DFT results

- In4C2SSe (I-4): r²SCAN directional harmonic mean hole mass ⟨1/mh*⟩⁻¹ 0.178 mₑ